Calculated properties

Lu2Cs3Cl9 (R-3c) by r2SCAN+rVV10 → average volume per atom 30.4 Å³ per atom
Pt8NiMo2 (C2/m) by DFT-r2SCAN → theoretical SOC-corrected band gap 0.00 eV
BaCaBO3F (Cm) by DFT-r2SCAN → b-axis hole mass m_h,b 2.6 m_0, hole effective mass at 4 degrees from the crystallographic a direction 3.2 m_0, effective hole mass along a direction tilted 4° from the normal to the a–b plane 19 m_0
C12H20N4O2 (P-1) by r2SCAN+rVV10 → energy above the convex hull 146 meV per atom, E_coh 4.53 eV atom⁻¹, ρ 1.38 g/cm3